First-principles data

* CoCuSn2 (10-10) surface (P-3m1, No. 164), film 13.8 angstroms in thickness: DFT-LDA density of states within about 0.2 eV of the Fermi level 0.705 states/eV per atom
* A-site-ordered perovskite LuFe4Cu3O12, V_Fe^×, 40 atoms per supercell, pure elements as reference: r2SCAN meta-GGA (remark: doubtful) formation energy 4.68 eV
* NdIrSi3 (I4mm, No. 107): DFT (PBEsol) formation energy -0.89 eV/atom
* Ti5MnIr6 (001) surface (P2/m, No. 10), film 19.8 angstroms in thickness: MACE-MPA-0 (machine-learned potential) (remark: not the ground state) surface energy 2.04 J/m2